First-principles data

Calculations on Cs2HoLuS4 (space group P-3m1) with r²SCAN+rVV10 yield a heat of formation of -2.15 eV/atom. With r²SCAN, we obtain for Sr3Pt8Ga (space group No. 160) a heat of formation of -0.80 eV/atom. Calculations on Rb8H3Cl4F (space group R-3m) with r²SCAN+rVV10 yield a heat of formation of -1.59 eV/atom. Calculations on AgMnCl3 (space group No. 148) with r²SCAN+U yield a heat of formation of -1.23 eV/atom. With r²SCAN+rVV10, we obtain for C13H14Cl2CoN2 (space group No. 11) a heat of formation of -0.16 eV/atom. Calculations on ordered NiPdGe0.5Si0.5 (space group No. 99) with r²SCAN yield a heat of formation of -0.54 eV/atom. With r²SCAN+rVV10, we obtain for CsMg4AsP2 (space group No. 123) a heat of formation of -0.81 eV/atom. With r²SCAN, we obtain for Sr2PtHfO6 (space group No. 14) a heat of formation of -2.70 eV/atom. With r²SCAN, we obtain for Ba2Pt4AgGa3 (space group No. 115) a heat of formation of -0.76 eV/atom. Calculations on Ni3Zn2Al2 (space group No. 166) with r²SCAN yield a heat of formation of -0.42 eV/atom. With r²SCAN, we obtain for YPt5Ge2 (space group No. 71) a heat of formation of -0.74 eV/atom. Calculations on Fe2CrBr8 (space group No. 8) with r²SCAN+U+rVV10 yield a heat of formation of -0.73 eV/atom.